DFT results

Compound & Symmetry & Case & Method & Remark & Result \\
\hline
cesium lead chloride CsPbCl3 & Pm-3m, cubic & in the CsYbCl3 lattice & PBEsol+SOC & without LO-TO splitting & highest zone-center phonon 228 cm-1 \\
Ba2GeO4 & Ama2, orthorhombic & - & r²SCAN & - & formation energy -2.65 eV/atom \\
ordered MgSe0.5Te0.5 & R-3m, rhombohedral & - & PET-MAD-S 1.6+D3(BJ) (machine-learned potential) & - & volume 22.8 Å³/atom \\
Cs2PdF3Cl & Amm2, orthorhombic & - & HSE06 & - & lowest optical phonon at the zone centre (negative if imaginary) 43.44 cm⁻¹ \\
W3MoS5Se3 & P3m1, trigonal & - & r²SCAN+D3(BJ) & - & lowest optical phonon at the zone centre (negative if imaginary) 16.67 cm⁻¹ \\
lithium nickel phosphide LiNi2P2 & I4/mmm, tetragonal & - & SG4 & - & lowest optical phonon at the zone centre (negative if imaginary) 169.6 cm⁻¹ \\
Ti2VSn & Ama2 & - & PBEsol & - & formation energy -0.24 eV/atom \\
palladium platinum germanide Pd4Pt2Ge3 & Amm2, orthorhombic & - & r²SCAN & - & formation energy -0.51 eV/atom \\